First-principles data

Within r2SCANh, NaLu3ZnO6 [R-3c, #167] is found to have a net spin moment of 0.0 μ_B/atom. When SrO (NaCl type, Fm-3m) is measured, the formation enthalpy is -592 kJ/mol, or -3.068 eV/atom (298 K). strontia [P63/mmc, #194] was studied in HSE06, where its formation energy from the elements equals -2.7 eV atom⁻¹.